DFT results

Within DFT (r2SCAN), BaMgAsH in P4/nmm is found to have a volume of 23.2 Å³ per atom. Hf2Nb in P-3m1, no. 164 was studied in DFT (r2SCAN), where its volume equals 20.6 Å³ per atom. Within hybrid DFT (HSE06), Ca2MoO5 in C2, no. 5 is found to have a volume of 15.1 Å³ per atom. Within DFT (r2SCAN), Zr5AlSi2N in Cmcm, no. 63 is found to have a volume of 17.5 Å³ per atom. rhodium(III) oxide in Ia-3, no. 206 was studied in DFT (r2SCAN), where its volume equals 10.9 Å³ per atom. Within DFT (r2SCAN), BaMgSn2O6 in C2/m is found to have a volume of 16.1 Å³ per atom. Within DFT (r2SCAN), Li4Al3NbO8 in R3m, no. 160 is found to have a volume of 8.4 Å³ per atom. TlBaCuO2 in Pnma, no. 62 was studied in r2SCAN+U, where its volume equals 20.7 Å³ per atom. Sr2C12HF in P-6m2 was studied in DFT (r2SCAN), where its volume equals 10.7 Å³ per atom. Ti5V2O13 in P-1, no. 2 was studied in r2SCAN+U, where its volume equals 10.5 Å³ per atom. SiB4P3 in P-43m was studied in DFT (r2SCAN), where its volume equals 11.9 Å³ per atom. WRe2C in P-6m2 was studied in DFT (r2SCAN), where its volume equals 12.7 Å³ per atom.